Calculated properties

At the r2SCAN+rVV10 level, a neutral As vacancy (site 3 of 5) in In7GaAs5Sb3 in R3m (48-atom cell, from the pure elements) (remark: doubtful: it includes the strain energy of another functional's geometry) shows a defect formation energy of 2.89 eV. At the r2SCAN+D4 level, neutral antisite phosphorus on the indium sublattice (next to 4 P) in In₂Al₄P₅Sb in P3m1, No. 156 (36-atom supercell, referenced to the pure elements) (remark: doubtful: it includes the strain energy of another functional's geometry) shows a defect formation energy of 2.62 eV. According to HSE, a neutral zinc vacancy (next to 4 Sc and 4 Zr) in ScZr₂Zn₃ in P4/mmm, No. 123 (24-atom supercell, referenced to the pure elements) (remark: doubtful: it includes the strain energy of another functional's geometry) has a defect formation energy of 2.05 eV. According to r²SCAN, a neutral germanium vacancy (site 7 of 7) in SnGe₅ in Pmm2, No. 25 (tin-rich, 24 atoms/cell) has a defect formation energy of 2.60 eV. According to GGA-PBEsol, neutral antisite manganese on the aluminum sublattice in Al₂MnWO₈ in Cmmm, No. 65 (48-atom supercell, referenced to the pure elements) has a defect formation energy of 3.16 eV. At the HSE level, neutral interstitial lanthanum in LaRu₂GeP in I4mm, No. 107 (25-atom supercell, referenced to the pure elements) (remark: doubtful: it includes the strain energy of another functional's geometry) shows a defect formation energy of 6.11 eV. At the r2SCAN+SOC level, a neutral Te vacancy (next to 3 Mg and 1 Zn) in MgBeZn2Te4 in P3m1 (32-atom cell, from the pure elements) (remark: doubtful: it includes the strain energy of another functional's geometry) shows a defect formation energy of 3.31 eV. According to GGA-PBEsol, a neutral cobalt vacancy in Co₃GaAl₃ in R3̄m, No. 166 (28-atom supercell, referenced to the pure elements) has a defect formation energy of 0.73 eV.